Formula & Symmetry & Case & Functional & Remark & Result & experiment \\
\hline
Cs$_{2}$Hf$_{7}$O$_{15}$ & C2/m, #12 & - & r2SCAN & - & net magnetization 0.00 μB per atom & - \\
BaPbTe2 & I41/amd & - & r2SCAN+rVV10 & - & mass density 6.41 g cm⁻³; energy relative to competing phases 41 meV/atom; cohesive energy 3.84 eV atom⁻¹ & - \\
LaIr$_{3}$O$_{6}$ & C2/m, #12 & - & r2SCAN & - & ΔE$_{f}$ -1.40 eV atom⁻¹ & - \\
Co$_{2}$Pt$_{3}$ & R$\bar{3}$m, #166 & - & r2SCAN & - & bulk elastic modulus 232 GPa & - \\
RbCuSc2Zr2F16 & P-1 & - & HSE06 & - & theoretical smallest valence-to-conduction band separation at the same k-point 4.03 eV; theoretical band gap with SOC 4.00 eV; mass density 4.21 g cm⁻³; energy relative to competing phases 56 meV/atom & - \\
Li$_{32}$ScHf$_{15}$N$_{31}$ & Cm, #8 & - & r2SCAN & - & ΔE$_{f}$ -1.32 eV atom⁻¹ & - \\
KSr$_{3}$N$_{6}$ & P4/nmm, #129 & - & HSE06 & - & theoretical E$_{g}$ 0.00 eV & - \\
Ca$_{3}$GeO$_{5}$ & P4/ncc, #130 & - & a fit to the RPA's screening (on r2SCAN's bands) & - & range-separation parameter 1.38 Å⁻¹ & - \\
NaF & P6$_{3}$/mmc, #194 & - & r2SCAN & - & electronic dielectric permittivity ε$_{el}$ (r2SCAN meta-GGA) 1.82 & NaF (phase not stated): electronic permittivity 1.74 (square of refractive index, labelled sodium D line) \\
Co$_{3}$B (110) surface & I$\bar{4}$, #82 & - & RPBE & - & RPBE molecular adsorption energy of H$_{2}$O -0.33 eV & - \\
ZrGa$_{2}$ & Cmmm, #65 & - & r2SCAN & - & ΔE$_{f}$ -0.62 eV atom⁻¹ & - \\
α′-P4Se3 & Pnma & - & r2SCAN+rVV10 & - & modulus of rigidity (G) 5 GPa; Young's modulus E 14 GPa & - \\
Sr$_{3}$Au$_{2}$Zn$_{3}$ & Cmcm, #63 & - & r2SCAN+rVV10 & - & net magnetization 0.00 μB per atom & - \\
NiCu$_{4}$Zn & P$\bar{6}$, #174 & - & r2SCAN & - & modulus of rigidity (G) 56 GPa; Young's modulus E 151 GPa & - \\
NiZrTe$_{2}$ & P$\bar{3}$m1, #164 & - & r2SCAN & - & bulk elastic modulus 92 GPa & - \\
Cu2In2Se3S & C2 & - & the study of doping limits (r2SCAN, against HSE06's band edges) & - & n-type Fermi-level limit below E$_{C}$ -0.23 eV; p-type dopability limit above the valence band edge -0.15 eV; minimum of the electron and hole doping limits -0.23 eV & - \\
Hf2Sb & P4/nmm & (112) surface & PBEsol & - & γ$_{surf}$ 1.51 J/m^2 & - \\
LuPtPb & F$\bar{4}$3m, #216 & - & r2SCAN & - & bulk elastic modulus 99 GPa & - \\
Zr$_{4}$Nb$_{4}$Si$_{8}$Sb$_{4}$Se$_{3}$S & P4mm, #99 & - & r2SCAN & - & modulus of rigidity (G) 68 GPa; Young's modulus E 164 GPa & - \\
CsSc18As12Te9 & P-62m & - & r2SCAN+rVV10 & - & bulk elastic modulus 37 GPa & - \\
LiSiB & F$\bar{4}$3m, #216 & elements: metals & r2SCAN & - & E$_{form}$ of the lowest-energy stoichiometric antisite pair 2.48 eV & - \\
Fe4Co3Ir & Im-3m & - & r2SCAN & - & maximum on-site magnetic moment 3.20 Bohr magnetons; spontaneous magnetization 2.27 T; absolute value of the spin polarization at E$_{F}$ 35 %; ferromagnetic stabilization energy relative to the lowest competing magnetic order 195 meV per magnetic atom & - \\
Hf$_{4}$Ag$_{2}$AlN$_{2}$ & P6$_{3}$/mmc, #194 & - & r2SCAN & - & mass density 11.28 g cm⁻³; energy relative to competing phases 93 meV/atom; cohesive energy 5.85 eV atom⁻¹; DOS(E$_{F}$) 0.60 per eV per atom & - \\
CuScNb7TcO21 & P1 & (001) surface & r2SCAN & may be polar & γ$_{surf}$ 1.12 J/m^2 & - \\
CsLaRu4As4 & P4mm & - & r2SCAN & the magnetic order is undecided & maximum on-site magnetic moment 0.35 Bohr magnetons; spontaneous magnetization 0.00 T; absolute value of the spin polarization at E$_{F}$ 0.00 %; ferromagnetic stabilization energy relative to the lowest competing magnetic order -2 meV per magnetic atom & - \\
BaSc4Ti22Tc24 & P4/mmm & - & r2SCAN & - & volume 16.6 Å³/atom & - \\
Ir$_{5}$Sn$_{7}$ (001) surface & I4mm, #107 & - & r2SCAN & - & γ$_{surf}$ 1.15 J/m^2 & - \\
TiCo6Ge6 & P6/mmm & - & r2SCAN & the magnetic order is undecided & maximum on-site magnetic moment 0.58 Bohr magnetons; spontaneous magnetization 0.07 T; absolute value of the spin polarization at E$_{F}$ 4 %; ferromagnetic stabilization energy relative to the lowest competing magnetic order -3 meV per magnetic atom & - \\
Ba$_{3}$AlHO$_{4}$ & Pnma, #62 & - & r2SCAN+rVV10 & - & ΔE$_{f}$ -2.77 eV atom⁻¹ & - \\
Nd2HfBO2N3 & Pnma & (120) surface & r2SCAN & perhaps lowered by a distortion & γ$_{surf}$ 1.06 J/m^2 & - \\
GaSn$_{2}$Bi & I$\bar{4}$2d, #122 & - & r2SCAN+rVV10 & - & modulus of rigidity (G) 22 GPa; Young's modulus E 56 GPa & - \\
Ta$_{3}$Sn & Pm$\bar{3}$n, #223 & - & PBEsol & - & theoretical E$_{g}$ 0.00 eV & band gap 0 eV (A15, a metal, no gap) \\